Computed values

Mo-Al compound MoAl3 (space group Fmmm, No. 69) by BEEF-vdW => density of states within about 0.4 eV of the Fermi level 0.732 states/eV per atom
Sc-Cu-Ni-Sn compound ScCuNiSn (space group F-43m, No. 216) by DFT-PBEsol => elastic constant C44 77.75 GPa, Drude plasma energy (mean over directions) 3.882 eV, resistivity times mean free path, ρλ (mean over directions) 15.57 10⁻¹⁶ Ω m², Poisson's ratio (Hill average) 0.332, longitudinal speed of sound in a polycrystal 4.997 km/s, transverse speed of sound in a polycrystal 2.506 km/s
Sc-Cu compound ScCu2 (space group P6/mmm, No. 191), on the lattice of ScZn2 by DFT-r2SCAN => resistivity times mean free path, ρλ (in the basal plane) 8.145 10⁻¹⁶ Ω m², resistivity times mean free path, ρλ (along c) 15.82 10⁻¹⁶ Ω m²
magnesium cadmium zinc selenide MgCd2ZnSe4 (space group Pm, No. 6), at 0.5 GPa by optB88-vdW => volume 26.9 Å³/atom